Simulation summary

| compound | case | functional | remark | log10 of the uptake rate on Ru(0001) over that on HfO2 (150 °C) | log10 of the uptake rate on Ru(0001) over that on HfO2 (250 °C) | log10 of the uptake rate on Ru(0001) over that on HfO2 (350 °C) |
|---|---|---|---|---|---|---|
| pair of bare Ru(0001) and, as its reference, amorphous HfO2 with 6.7 OH/nm² | initial uptake of trichloro(cyclopentadienyl)hafnium after the inhibitor bis(dimethylamino)dimethylsilane (100 Pa; a full layer wherever it stays), at 10 Pa precursor | transition-state theory on rev-vdW-DF2//r2SCAN+rVV10 (no better than guessing on published processes) | this method missed its lab check on sticking probabilities; first steps on ideal surfaces, not a film's selectivity; one patch of a glass that a learned potential made; this approach missed its lab check on selectivity; uptake on HfO2 is rough; uptake on Ru(0001) may be too high | -0.2 | -0.6 | -0.9 |